{"formula": "bare Pt(111) substrate", "case": "ordered monolayer of the amine C4H11N (R-NH2 → RNH2*, R = butyl), 3.75 molecules per nm², 1 per cell", "xc": "BEEF-vdW on rev-vdW-DF2 geometries", "remark": "not checked against measurements", "reaction energy per molecule (from the uncoated surface and the gas, negative if favourable) [eV]": -0.83, "work function of the uncoated surface [eV]": 5.92}
{"formula": "beta-Si₃N₄", "case": "(Ti_Si + Mg_Si) complex, charge -1, spin 1/2, about C1 symmetry, nucleus: Si with 4 N at 1.73 to 1.74 Å, 3.33 Å from the atom with the most spin", "xc": "HSE06 hybrid DFT", "net spin on the atom (in its Voronoi cell) [electrons]": 0.000, "net d spin on the atom (in its PAW sphere) [electrons]": 0.001}
{"formula": "A-La₂O₃", "case": "Y_La defect, charge +1, spin 1/2, about C1 symmetry, nucleus: La with 7 O at 2.32 to 2.78 Å, 2.78 Å from the atom with the most spin", "xc": "PBEsol on HSE06 geometries", "remark": "the isotropic part lacks core polarization", "isotropic ¹³⁹La hyperfine coupling a [MHz]": -12.2, "axial ¹³⁹La hyperfine coupling b (A∥ = a + 2b) [MHz]": 0.76}
{"formula": "O-vacancy defect near the HfO₂(100) (orthorhombic)/SiO₂ (amorphous) interface", "case": "0.3 Å into the orthorhombic HfO2 from interface 2, at a site bonded to 2 Hf + 1 Si", "xc": "HISS", "remark": "one site in one model; the same calculation in HSE06 missed its lab check", "effective correlation energy U (charge -1) [eV]": 0.42}
{"formula": "24-formula-unit anatase TiO₂ cell containing 2 Y_Ti and 1 oxygen vacancy (V_O)", "case": "lowest arrangement found, stress-free, space group Pm, the ideal anatase cell's axes a ≤ b", "xc": "DFT (PBEsol)", "remark": "not checked against measurements; includes local shifts around the defects", "mean polar displacement of Ti along a [Å]": 0.000, "mean polar displacement of Ti along b [Å]": 0.012, "mean polar displacement of Ti along c [Å]": 0.002}
{"formula": "amorphous oxide with a metal composition of In:Ga:Zn = 2:1:1", "case": "O atom (of those within 4 Å) whose 1s level changes most at an O vacancy holding one H (charge -1; with two electrons trapped on metals)", "xc": "LAK on r2SCAN geometries", "remark": "such values missed their lab check; a learned potential made the glass; most sites may ionize in a larger cell; some sites aren't minima in HSE06; some sites include a lasting rearrangement of the glass; most sites are probably less stable than at charge +1", "size of the quadrupole coupling C_Q of ¹⁷O (mean over the 5 sites where it's bonded to 3 In) [MHz]": 4.94, "size of the quadrupole coupling C_Q of ¹⁷O (mean over the 3 sites where it's bonded to 3 In and 1 Zn) [MHz]": 1.97, "size of the quadrupole coupling C_Q of ¹⁷O (mean over the 5 sites where it's bonded to 1 In, 1 Ga and 1 Zn) [MHz]": 4.05}
{"formula": "amorphous oxide with a metal composition of In:Ga:Zn = 4:1:1", "case": "O atom (bonded to 3 In and 1 Ga; 3.08 Å from the defect) at an O vacancy (charge 0; the missing O was bonded to 3 In; nearest metals In at 1.7 Å, In at 2.1 Å, In at 2.5 Å, In at 3.1 Å and In at 3.1 Å)", "xc": "r2SCAN meta-GGA", "remark": "not checked against measurements; a learned potential made the glass; it may ionize in a larger cell; with the core hole its sign may differ", "initial-state O 1s binding-energy shift (relative to its element's mean in the defect-free film) [eV]": -0.12, "initial-state O 1s binding-energy shift (relative to the same atom without the defect) [eV]": 0.22}
{"formula": "ordinary near-interfacial Si–Si bond in a SiO₂-on-Si₀.₇₅Ge₀.₂₅(001) stack (Si₀.₇₅Ge₀.₂₅ strained to a∥ = a_Si)", "case": "1.6 Å into the Si0.75Ge0.25 from interface 1, total charge 0, reaction: Si-Si + H2S → Si-SH + H-Si", "xc": "r2SCAN + harmonic transition-state theory", "remark": "one path at one site in one model; an end point may not be fully relaxed; more than one step, with one saddle converged; the products have a lower arrangement; only H's modes are counted, with one too many at the saddle; no tunnelling; not checked against measurements", "kinetic isotope effect on the reverse rate, hydrogen over deuterium (at 125 °C)": 1.1, "kinetic isotope effect on the reverse rate, hydrogen over deuterium (at 400 °C)": 1.0}
{"formula": "SiO₂ α-cristobalite (101) with 4.9 Q3 silanols per nm², subsequently modified by adding 0.6 HF per nm²", "case": "recoil ejection of SiF from the surface, kick along the outward normal to the group SiF as a whole, which has 3 Si-O bonds to the surface and whose Si lies 3.13 Å below the highest atom, 1.63 nm² cell at 0 K, one trajectory after a recoil of 27.94 eV", "xc": "r2SCAN molecular dynamics", "magnetic moment within the SiF's atomic spheres (at 5.08 fs) [μB]": 0.00, "magnetic moment within the SiF's atomic spheres (at 10.34 fs) [μB]": 0.00, "magnetic moment within the SiF's atomic spheres (at 16.95 fs) [μB]": 0.30, "magnetic moment within the SiF's atomic spheres (at 24.15 fs) [μB]": 0.25, "magnetic moment within the SiF's atomic spheres (at 32.2 fs) [μB]": 0.07, "magnetic moment within the SiF's atomic spheres (at 41.64 fs) [μB]": 0.01}
{"formula": "vacuum-separated ZrO₂ (101) slab containing 8 cation planes and constructed from the non-centrosymmetric orthorhombic structure (space group Pca2_1)", "case": "polar axis c, with 3 NH3 taken up on each face per 37 Å² cell", "xc": "r2SCAN+rVV10", "remark": "not checked against measurements; includes the effect of the field from its faces' net charge; it may have no barrier to the lower form; only metastable", "excess stress per face perpendicular to the cell's 5.06 Å edge (positive if tensile) [N/m]": -0.28}
{"formula": "AlN (P63mc) with Te on 6.25% of the N sites (3.0×10²¹ cm⁻³)", "case": "periodic array of neutral dopants, at the undoped r2SCAN lattice, no spin-orbit coupling", "xc": "TASK on r2SCAN geometries", "remark": "not checked against measurements; the structure may be peculiar to so small a cell; one dopant per cell can't show mixed charge states", "number of free carriers per dopant in the host's bands": 0.00}
{"formula": "tetragonal (P4mm) KNbO₃(001) sandwiched between SrO-terminated SrNbO₃(001) electrodes under short-circuit conditions", "case": "17 cation planes thick, ending in NbO2, cubic perovskite SrNbO3 strained to fit the film, started as one domain, polarity named as it started", "xc": "r2SCAN+rVV10", "remark": "not checked against measurements; the film split into two opposed domains, so its polarization and field are only means; sensitive to the k-mesh; carriers spilled into the film in r2SCAN+rVV10, so barriers and fields reflect a pinned band edge, not the interface; rough, as the potential in the film isn't linear", "out-of-plane electric field in the film (negative if it opposes the polarization) [MV/cm]": 0.3}
{"formula": "reaction Rh(C2H4)2(Cp)* → Rh(C2H4)2* + (Cp)* on Rh(111) precovered with 3.8 NH per nm²", "case": "1.57 nm² cell", "xc": "rev-vdW-DF2", "remark": "this method missed its lab check on clean surfaces' barriers; any barrier to entering the layer is left out; only an estimate, as no saddle converged", "energy of the transition state relative to the gas-phase reactant [eV]": 0.06}
{"formula": "alpha-As₂Se₃", "case": "Coᵢ defect", "xc": "r2SCAN+rVV10", "distance from the Co atom to its nearest neighbour, Se (charge +1) [Å]": 2.50, "distance from the Co atom to its nearest neighbour, Se (charge 0) [Å]": 2.29, "distance from the Co atom to its nearest neighbour, As (charge -1) [Å]": 2.25, "distance from the Co atom to its nearest neighbour, As (charge -2) [Å]": 2.31}
{"formula": "a-InGaO (In:Ga = 1:5)", "case": "O atom (bonded to 1 In and 2 Ga; 2.79 Å from the defect) at interstitial H (charge -1; as a hydroxyl; nearest metals Ga at 2.4 Å, In at 2.6 Å, Ga at 2.6 Å, Ga at 2.9 Å and In at 3.2 Å)", "xc": "LAK on r2SCAN geometries", "remark": "such values missed their lab check; a learned potential made the glass; metals trap two of the electrons, and in HSE06 such forms are almost never as stable as charge +1; includes a lasting rearrangement of the glass", "quadrupole coupling C_Q of ¹⁷O [MHz]": 4.93}
{"formula": "amorphous oxide with a metal composition of In:Ga:Zn = 2:1:2", "case": "O atom (bonded to 1 In and 2 Ga; 2.26 Å from the defect) at interstitial H (charge -1; as a hydroxyl; nearest metals Ga at 2.3 Å, Ga at 2.5 Å, Ga at 2.6 Å, Zn at 2.6 Å and In at 2.6 Å)", "xc": "LAK on r2SCAN geometries", "remark": "such values missed their lab check; a learned potential made the glass; metals trap two of the electrons, and in HSE06 such forms are almost never as stable as charge +1; includes a lasting rearrangement of the glass", "quadrupole coupling C_Q of ¹⁷O [MHz]": 5.99}
{"formula": "rock salt GaN with Zn on 12.5% of the cation sites and Ge on 12.5% of the cation sites", "case": "stress-free, one quasi-random Ga36Zn6Ge6N48 cell", "xc": "HSE06 on r2SCAN+rVV10 geometries", "remark": "this method missed its lab check", "calculated band gap (counting any defect levels) [eV]": 1.35}
{"formula": "SiC", "sg": "P63mc", "case": "interstitial Si at the C core of the basal 90° Shockley partial, 4H polytype, Burgers vector 1/3⟨1-100⟩, line along ⟨11-20⟩, glide plane (0001), core structure: glide set, with the single-period reconstruction, one defect per 12.3 Å of line", "xc": "dielectric-dependent r2SCAN hybrid on r2SCAN geometries", "remark": "the same calculation in r2SCAN missed its lab check in Si; may include the metastable core's own relaxation", "binding energy to the dislocation (positive if they attract, Fermi level at mid-gap, charge 0 at the core and +2 in the bulk) [eV]": 6.58}
{"formula": "ScBr₃* → ScBr₂* + Br* on Al/Sc-terminated Al₃Sc(111) with 5.2 preadsorbed C₂H₅ per nm²", "case": "1.16 nm² cell", "xc": "rev-vdW-DF2", "remark": "this method missed its lab check on clean surfaces' barriers; the layer rearranges into a higher form than its reference, and a lower one may exist; getting through the layer probably has a higher barrier", "activation barrier from the adsorbed reactant [eV]": 0.87, "energy of the transition state relative to the gas-phase reactant [eV]": -0.48}
{"formula": "GaN (space group P63mc) doped with 2.7×10²¹ cm⁻³ Hf (6.25% of the Ga sublattice)", "case": "periodic array of neutral dopants, at the undoped r2SCAN lattice, no spin-orbit coupling", "xc": "HSE06 on r2SCAN geometries", "remark": "not checked against measurements", "spectral weight kept by the unfolded band (at the Fermi surface) [%]": 64, "share of the band on Hf (at the Fermi surface) [%]": 14, "share of the band on the replaced atom before doping (at the Fermi surface) [%]": 2.1}
{"formula": "Si₂Ge-back-bonded Ge dangling bond near the interface of SiO₂ with strain-free Si₀.₂₅Ge₀.₇₅(001)", "case": "0.9 Å into the Si0.25Ge0.75 from interface 1, total charge 0, reaction: Ge-H → bare Ge + H on a nearby anion", "xc": "r2SCAN + transition-state theory with a kT/h prefactor", "remark": "one path at one site in one model; the same calculation in HSE06 missed its lab check", "log10 of the zero-point-corrected forward rate per second (at 125 °C)": -12.5, "log10 of the zero-point-corrected forward rate per second (at 400 °C)": -1.9}
{"formula": "Si(OH)F₂–OSiH₃ + H₃O⁺(aq) (Si–O acid hydrolysis, SiO₂ cluster model)", "case": "6 further explicit waters, etchant at 1 mol/L, associative path", "xc": "PBE0-D3(BJ)/SMD//B3LYP-D4", "remark": "this method missed its lab check; probably too high, as the hydronium must stay beside the bond", "Gibbs energy barrier at 25 °C (largest rise from the reactants or any minimum reached first) [kJ/mol]": 57.9, "log10 of the Eyring rate per bond in s⁻¹ (25 °C, 1 mol/L of etchant)": 2.6}
{"formula": "the reaction Al(EtCp)(CH3)* → Al(CH3)* + (EtCp)* on Al-terminated NiAl(100)", "xc": "optB88-vdW//rev-vdW-DF2", "remark": "the same calculation in rev-vdW-DF2 missed its lab check; an adsorbate's ring lies on the surface, and has nearly left its metal", "activation barrier from the adsorbed reactant [eV]": 0.42}
{"formula": "solution-phase Si-Si bond oxidation of Si(OH)₃-SiH₂OH (Si cluster model, oxidizer: H₂O₂, solvent: water)", "case": "3 further explicit waters, etchant at 1 mol/L, multistep oxidation", "xc": "B3LYP-D4/C-PCM", "remark": "this method missed its lab check", "Gibbs energy rise at 25 °C (between the two points that set ωB97M-V's barrier) [kJ/mol]": 80.4}
{"formula": "CH2F2 adsorbed on bare monoclinic HfO2(-111)", "case": "coverage 0.76 per nm², intact", "xc": "ωB97M-V//r2SCAN+rVV10", "remark": "not checked against measurements", "adsorption energy (negative if bound) [eV]": -0.88}
{"formula": "aqueous silicon–hydrogen bond oxidation in the SiH(SiH₃)₂–H cluster model of Si with H₂O₂ as the oxidizer", "case": "1 further explicit water, etchant at 1 mol/L, multistep oxidation", "xc": "ωB97M-V/SMD//B3LYP-D4", "remark": "this method missed its lab check", "Gibbs energy of the reactant complex relative to the separated reactants (25 °C) [kJ/mol]": 30.5, "Gibbs energy of the first transition state relative to the separated reactants (Si-O forms, 25 °C) [kJ/mol]": 139.8, "Gibbs energy of the intermediate relative to the separated reactants (adduct, 25 °C) [kJ/mol]": 134.8, "Gibbs energy of the second transition state relative to the separated reactants (H-O forms, Si-H breaks and O-O breaks, 25 °C) [kJ/mol]": 154.7, "Gibbs energy of the product complex relative to the separated reactants (25 °C) [kJ/mol]": -387.0}
{"formula": "interstitial In near the interface of amorphous HfO2 on amorphous InGaZn4O7", "case": "2.7 Å into the amorphous HfO2 from interface 1, bonded to 5 O at charge +3, bonded to 2 Hf + 3 O at charge +1", "xc": "HSE06 hybrid DFT", "remark": "one site in one model; not converged with the cell's size; this method missed its lab check", "effective correlation energy U (charge +2) [eV]": -2.05}
{"formula": "Pca2₁ Hf₀.₅Zr₀.₅O₂ with 3.12% Ba on cation sites, compensated by vacancies on 1.56% of O sites", "case": "(001) film at -1% biaxial strain, one quasi-random Zr16Hf15BaO63 cell, uniform polarization reversal with oxygen crossing the cation planes, through Pbcm", "xc": "r2SCAN+rVV10", "mean travel of the anions relative to the cations [Å]": 0.662, "effective charge of an anion over its travel [e]": -2.01}
{"formula": "polar orthorhombic (Pca21) HfO2 with Y on 6.25% of the cation sites and Ta on 6.25% of the cation sites", "case": "(001) film at -2% biaxial strain, one quasi-random Hf28Y2Ta2O64 cell, uniform polarization reversal through the tetragonal structure", "xc": "DFT (PBEsol)", "remark": "the same calculation in r2SCAN+rVV10 missed its lab check; real films switch at far lower fields", "intrinsic coercive field from the path's steepest slope (forward) [MV/cm]": 20.3, "intrinsic coercive field from the path's steepest slope (backward) [MV/cm]": 24.4}
{"formula": "oxygen interstitial (O_i) in a-In-Ga-Zn-O with In:Ga:Zn = 3:1:1", "case": "at a site where it rests at charge 0 as a peroxide ion, with O bonded to Zn at 1.99 Å, In at 2.18 Å, and O bonded to In at 2.15 Å, In at 2.24 Å, In at 2.64 Å", "xc": "HISS", "remark": "a learned potential made the glass; not checked against measurements, and a related check on crystals missed; a single hole may be bound too weakly; one site in one model; includes a lasting rearrangement of the glass", "effective correlation energy U [eV]": -1.19}
{"formula": "Mo", "sg": "Im-3m", "case": "randomly placed Ti atoms on Mo sites, 25.0 per 100 lattice sites", "xc": "DFT (PBEsol)", "shortest distance from Ti to the nearest Ti [Å]": 2.69, "shortest distance from Ti to the nearest Mo [Å]": 2.60, "shortest distance from Mo to the nearest Mo [Å]": 2.63}
{"formula": "OsAl", "sg": "#221", "case": "vacancy-mediated migration of lithium, on Os's site, paired with a vacancy of Os", "xc": "r2SCAN meta-GGA", "remark": "this method missed its lab check; an upper bound", "activation energy of diffusion at a fixed vacancy concentration [eV]": 2.65}